DFT results

## atomic tungsten on the silicon-terminated (112) face of tetragonal WSi₂ precovered with oxygen at 14.5 atoms/nm², 1.24 nm² cell
rev-vdW-DF2 results
remark: this method missed its lab check on clean surfaces; the surface itself rearranges; the layer rearranges into a higher form than its reference, and a lower one may exist; an adsorbed state may be short-lived; the layer has a lower arrangement that the search missed; may include a further rebuilding of the surface
formation energy (against W(s)): 1.05 eV
change in adsorption energy from the clean surface (positive if weaker): -0.41 eV

## PH2 adsorbed on Al/Cu-terminated θ-CuAl2(101)
r²SCAN+rVV10//rev-vdW-DF2 results
remark: the same calculation in rev-vdW-DF2 missed its lab check
formation energy (against PH3(g) and H2(g)): -0.99 eV

## SiH₃ adsorbed on Si-terminated IrSi(011) (axes b < a < c) with 8.9 Cl per nm² adsorbed beforehand, 1.57 nm² cell
RPBE//rev-vdW-DF2 results
remark: the same calculation in rev-vdW-DF2 missed its lab check on clean surfaces
formation energy (against SiH4(g) and H2(g)): -0.20 eV

## interstitial H near the interface of amorphous La2O3 on amorphous HfO2, 2.6 Å into the amorphous HfO2 from interface 1, bonded to 1 O at charge +1, bonded to 1 Hf + 2 La at charge -1, Fermi level at the VBM of amorphous La2O3, against H2 molecules
DFT-r2SCAN results
remark: one site in one model; its depth differs with its charge; not checked against measurements
formation energy (charge -1): 2.51 eV

## atomic H on H-precovered (10.3 nm⁻²) Al/Sc-terminated Al₃Sc(111), 2.03 nm² cell
rev-vdW-DF2 results
remark: this method missed its lab check on clean surfaces
formation energy (against H2(g)): -0.07 eV

## O vacancy near the interface of a HfO₂ and SiO₂ bilayer on Si(001), HfO₂ outermost, 2.3 Å into the amorphous SiO2 from interface 3, the second interface of SiO2 with HfO2, at a site bonded to 2 Si, Fermi level at the VBM of Si, against O2 molecules
DFT-r2SCAN results
remark: one site in one model; includes a wider rearrangement of the stack; not converged with the cell's size; not checked against measurements
formation energy (charge +2): 6.60 eV

## BH₂* on B-precovered Rh(211), 10.3 B nm⁻², 1.07 nm² cell
rev-vdW-DF2 results
remark: this method missed its lab check on clean surfaces
formation energy (against BH3(g) and H2(g)): -2.32 eV
change in adsorption energy from the clean surface (positive if weaker): 0.27 eV

## oxygen vacancy in amorphous mixed In–Ga oxide, metal ratio In:Ga = 1:1, mean over 12 sites with 1 In + 2 Ga around the O site, Fermi level at the conduction band minimum, against ½O2
DFT-HSE06 results
remark: a learned potential made the glass; not checked against measurements
formation energy (charge +2): 2.82 eV

## SiH3SiH2 adsorbed on Si-terminated NbSi2(10-12) precovered with 3.9 N(CH3)2 per nm², 1.53 nm² cell
RPBE//rev-vdW-DF2 results
remark: the same calculation in rev-vdW-DF2 missed its lab check on clean surfaces; the surface itself rearranges; the layer rearranges into a higher form than its reference, and a lower one may exist; an adsorbed state may be short-lived
formation energy (against SiH4(g) and H2(g)): 0.56 eV
change in adsorption energy from the clean surface (positive if weaker): 1.05 eV

## Ti(N(CH3)2)2Cl adsorbed on Al-terminated Al3Ti(110) precovered with 8.6 C per nm², 1.4 nm² cell
RPBE//rev-vdW-DF2 results
remark: the same calculation in rev-vdW-DF2 missed its lab check on clean surfaces; the surface itself rearranges; the layer rearranges into a higher form than its reference, and a lower one may exist; an adsorbed state may be short-lived; the layer has a lower arrangement that the search missed; may include a further rebuilding of the surface
formation energy (against Ti(s), CH4(g), NH3(g), HCl(g) and H2(g)): 0.57 eV
change in adsorption energy from the clean surface (positive if weaker): -1.29 eV

## CN adsorbed on Ir(111) precovered with 5.8 N per nm², 1.03 nm² cell
RPBE//rev-vdW-DF2 results
remark: the same calculation in rev-vdW-DF2 missed its lab check on clean surfaces
formation energy (against CH4(g), NH3(g) and H2(g)): 3.14 eV
change in adsorption energy from the clean surface (positive if weaker): 0.21 eV

## Al(N(CH3)2)2 adsorbed on Al/Cu-terminated η2-CuAl(001) (axes b < c < a)
optB88-vdW//rev-vdW-DF2 results
remark: the same calculation in rev-vdW-DF2 missed its lab check
formation energy (against Al(s), CH4(g), NH3(g) and H2(g)): 0.58 eV

## interstitial F in amorphous InGaZnO4 of low density (4.75 g/cm³), at a site where it rests at charge -1 as a fluoride ion, with F bonded to In at 2.10 Å, In at 2.23 Å, Fermi level at the conduction band minimum, against ½F2
DD-PBE0 results
remark: a learned potential made the glass; not checked against measurements; one site in one model; includes a lasting rearrangement of the glass
formation energy (charge -1): -4.59 eV

## HCOO on (CH₃)₃CN-precovered Mo(321) (3.0 (CH₃)₃CN/nm²), 1.67 nm² cell
RPBE//rev-vdW-DF2 results
remark: the same calculation in rev-vdW-DF2 missed its lab check on clean surfaces; the layer rearranges into a higher form than its reference, and a lower one may exist; the layer has a lower arrangement that the search missed; the search may have missed a lower arrangement of the layer
formation energy (against H2O(g), CH4(g) and H2(g)): 1.04 eV

## BHOC(CH₃)(CHC(CH₃)(O)) adsorbed on the Pt(111) surface
optB88-vdW//rev-vdW-DF2 results
remark: the same calculation in rev-vdW-DF2 missed its lab check
formation energy (against BH3(g), H2O(g), CH4(g) and H2(g)): 1.94 eV

## H adsorbed as a single atom on RhAl(110) with Al/Rh termination and 5.9 Al(CH₃) units per nm² preadsorbed, 1.01 nm² cell
optB88-vdW//rev-vdW-DF2 results
remark: the same calculation in rev-vdW-DF2 missed its lab check on clean surfaces
formation energy (against H2(g)): 0.08 eV
change in adsorption energy from the clean surface (positive if weaker): 0.51 eV

## interstitial O near the interface of GeO2 on Ge(001), 0.6 Å into the amorphous GeO2 from interface 1, bonded to 2 Ge at charge 0, bonded to 2 Ge at charge -2, Fermi level at the VBM of Ge, against O2 molecules
HISS results
remark: one site in one model; not checked against measurements
formation energy (charge -2): 0.22 eV

## an interstitial N2 molecule in amorphous In-Ga-Zn oxide (In:Ga:Zn = 2:1:1), at a site beside a void where it rests at charge 0 as an N2 molecule, with N bonded to In at 2.51 Å, and N bonded to Zn at 2.38 Å, In at 2.62 Å, Fermi level at the conduction band minimum, against N2 gas
DFT-r2SCAN results
remark: a learned potential made the glass; not checked against measurements; without dispersion; one site in one model
formation energy (charge 0): 1.15 eV

## Ga vacancy near the SiO₂ interface on both polar faces of GaN, 5.9 Å into the GaN from interface 1, the Ga face, (0001), of GaN against SiO2, at a site bonded to 4 N, Fermi level at the VBM of GaN, against α-Ga
DFT-HSE06 results
remark: one site in one model; a broken-symmetry spin state; a hybrid's energy for a metal is a doubtful reference; not checked against measurements
formation energy (charge +1): 7.11 eV

## Cl on O's site in amorphous In-Ga oxide (In:Ga = 3:1), at an O site originally bonded to Ga at 1.89 Å, Ga at 1.98 Å, In at 2.15 Å, In at 2.45 Å, Fermi level at the conduction band minimum, against ½Cl2 and ½O2
DFT-r2SCAN results
remark: a learned potential made the glass; not checked against measurements; one site in one model; includes a lasting rearrangement of the glass
formation energy (charge +1): 1.68 eV

## O_i near the m-HfO₂(001)/a-SiO₂ interface, 0.3 Å into the monoclinic HfO2 from interface 2, bonded to 2 Si at charge +2, bonded to 2 Si at charge -2, Fermi level at the VBM of monoclinic HfO2, against O2 molecules
HISS results
remark: one site in one model; the defect moves or rebonds away from this site; its depth differs with its charge; not checked against measurements
formation energy (charge +1): -1.12 eV

## CH₂ on Ru(0001) with 3.1 Me-amd nm⁻² preadsorbed, 1.59 nm² cell, Me-amd: N,N'-dimethylacetamidinate
optB88-vdW//rev-vdW-DF2 results
remark: the same calculation in rev-vdW-DF2 missed its lab check on clean surfaces
formation energy (against CH4(g) and H2(g)): 0.71 eV

## SiH₂I on Si-terminated C54 TiSi₂(111) with preadsorbed CH₃CH(CH₃)O (4.4 nm⁻²), 1.36 nm² cell
rev-vdW-DF2 results
remark: this method missed its lab check on clean surfaces; the surface itself rearranges; the layer rearranges into a higher form than its reference, and a lower one may exist; the layer has a lower arrangement that the search missed; the search may have missed a lower arrangement of the layer
formation energy (against SiH4(g), HI(g) and H2(g)): -0.59 eV
change in adsorption energy from the clean surface (positive if weaker): 0.90 eV

## O vacancy near the interface of a Hf₀.₅Zr₀.₅O₂ and SiO₂ bilayer on Si(001), Hf₀.₅Zr₀.₅O₂ outermost, 0.2 Å into the Si from interface 4, the lower (001) face of Si against SiO2, at a site bonded to 2 Si, Fermi level at the VBM of Si, against O2 molecules
HISS results
remark: one site in one model; not checked against measurements
formation energy (charge 0): 4.89 eV
formation energy (charge -1): 7.85 eV
formation energy (charge -2): 9.53 eV

## O vacancy near the interface of an amorphous Al₂O₃ layer on a WSe₂ monolayer, 5.8 Å into the amorphous Al2O3 from interface 1, at a site bonded to 4 Al, Fermi level at the VBM of monolayer WSe2, against O2 molecules
HISS results
remark: one site in one model; not checked against measurements
formation energy (charge +1): 5.37 eV
formation energy (charge 0): 6.87 eV

## V_O near the a-SiO₂/β-Ga₂O₃(2̄01) interface, 2.9 Å into the β-Ga2O3 from interface 1, at a site bonded to 4 Ga, Fermi level at the VBM of β-Ga2O3, against O2 molecules
DFT-r2SCAN results
remark: one site in one model; not checked against measurements
formation energy (charge +1): 3.16 eV
formation energy (charge 0): 4.83 eV
formation energy (charge -1): 8.18 eV

## HfNBr₃ on the mixed hafnium/nitrogen-terminated HfN (100) surface
RPBE//rev-vdW-DF2 results
remark: the same calculation in rev-vdW-DF2 missed its lab check
formation energy (against Hf(s), HBr(g), NH3(g) and H2(g)): -6.80 eV

## SiH₂I(ads) on HfSi(210) (Si-term., b < c < a)
r²SCAN+rVV10//rev-vdW-DF2 results
remark: the same calculation in rev-vdW-DF2 missed its lab check; some starts fell apart, so it may be short-lived
formation energy (against SiH4(g), HI(g) and H2(g)): -2.36 eV

## Al₂SiO₅/GaN(0001) interface with a nearby oxygen vacancy, 0.8 Å into the amorphous Al2SiO5 from interface 1, the Ga face, (0001), of GaN against Al2SiO5, at a site bonded to 2 Al + 1 Ga, Fermi level at the VBM of GaN, against O2 molecules
DFT-r2SCAN results
remark: one site in one model; a lower structure may be missing; not checked against measurements
formation energy (charge +2): 1.28 eV

## Al-site Ga near the a-Al₂O₃/a-In₃GaZn₂O₈ interface, 0.5 Å into the amorphous Al2O3 from interface 1, at a site bonded to 4 O, Fermi level at the VBM of amorphous In3GaZn2O8, against α-Ga and fcc Al
HISS results
remark: one site in one model; a hybrid's energy for a metal is a doubtful reference; not checked against measurements
formation energy (charge 0): 3.19 eV

## EtCp adsorbed on Al/Ru-terminated RuAl(110)
r²SCAN+rVV10//rev-vdW-DF2 results
remark: the same calculation in rev-vdW-DF2 missed its lab check; the slab's lower magnetic state isn't used
formation energy (against CH4(g) and H2(g)): 5.86 eV

## Co(CO) adsorbed on Al/Co-terminated CoAl(110) precovered with 6.6 CO per nm², 0.91 nm² cell
optB88-vdW//rev-vdW-DF2 results
remark: the same calculation in rev-vdW-DF2 missed its lab check on clean surfaces
formation energy (against Co(s), CH4(g), H2O(g) and H2(g)): 2.34 eV
change in adsorption energy from the clean surface (positive if weaker): 0.50 eV